First-principles data

LaRh₆SiSb₃ (space group P6̄m2) | r2SCAN meta-GGA | average QTAIM charge of La 1.53 e | average QTAIM charge of Rh -0.48 e | average QTAIM charge of Si 0.78 e | average QTAIM charge of Sb 0.19 e
HfZr3C2Te2 (space group P3m1) | r2SCAN meta-GGA | average QTAIM charge of Hf 1.75 e | average QTAIM charge of Zr 1.67 e | average QTAIM charge of C -2.23 e | average QTAIM charge of Te -1.16 e
BiAlCrO₆ (space group P4₂nm) | r2SCAN meta-GGA | average QTAIM charge of Bi 2.64 e | average QTAIM charge of Al 2.60 e | average QTAIM charge of Cr 2.12 e | average QTAIM charge of O -1.23 e
Tl₆TaCl₁₂ (space group R3̄) | r2SCAN+rVV10 | average QTAIM charge of Tl 0.79 e | average QTAIM charge of Ta 2.58 e | average QTAIM charge of Cl -0.61 e
LaAlH₆ (space group R3̄m) | r2SCAN meta-GGA | average QTAIM charge of La 1.91 e | average QTAIM charge of Al 2.36 e | average QTAIM charge of H -0.71 e
Cs₂Ce₂HfSe₆ (space group C2/m) | r2SCAN+rVV10 | average QTAIM charge of Cs 0.80 e | average QTAIM charge of Ce 1.80 e | average QTAIM charge of Hf 2.14 e | average QTAIM charge of Se -1.22 e
La₃HfSe₆ (space group Pnnm) | r2SCAN+rVV10 | average QTAIM charge of La 1.77 e | average QTAIM charge of Hf 2.02 e | average QTAIM charge of Se -1.22 e
Pd4Zn2InSn (space group P4/mmm) | r2SCAN meta-GGA | average QTAIM charge of Pd -0.57 e | average QTAIM charge of Zn 0.47 e | average QTAIM charge of In 0.67 e | average QTAIM charge of Sn 0.66 e
Fr2CdBr2Cl2 (space group I4/mmm) | r2SCAN+rVV10 | average QTAIM charge of Fr 0.86 e | average QTAIM charge of Cd 1.17 e | average QTAIM charge of Br -0.72 e | average QTAIM charge of Cl -0.73 e
Ir₂In₃ (space group Immm) | r2SCAN meta-GGA | average QTAIM charge of Ir -1.08 e | average QTAIM charge of In 0.72 e
NiTi₃S₆ (space group R3̄) | r2SCAN meta-GGA | average QTAIM charge of Ni 0.73 e | average QTAIM charge of Ti 1.77 e | average QTAIM charge of S -1.01 e
Hf₄GeSi (space group I422) | r2SCAN meta-GGA | average QTAIM charge of Hf 0.82 e | average QTAIM charge of Ge -1.64 e | average QTAIM charge of Si -1.63 e
RbCaFe₂I₈ (space group P1) | r2SCAN+U+rVV10 | average QTAIM charge of Rb 0.88 e | average QTAIM charge of Ca 1.52 e | average QTAIM charge of Fe 1.09 e | average QTAIM charge of I -0.57 e
Pt₂RhAl (space group Cmmm) | r2SCAN meta-GGA | average QTAIM charge of Pt -0.99 e | average QTAIM charge of Rh -0.11 e | average QTAIM charge of Al 2.09 e
Zr₄FeAu (space group P4/mcc) | r2SCAN meta-GGA | average QTAIM charge of Zr 0.92 e | average QTAIM charge of Fe -1.99 e | average QTAIM charge of Au -1.68 e
Tl₃PaPu₂Te₆ (space group C2/m) | r2SCAN+rVV10 | average QTAIM charge of Tl 0.49 e | average QTAIM charge of Pa 1.86 e | average QTAIM charge of Pu 1.50 e | average QTAIM charge of Te -1.05 e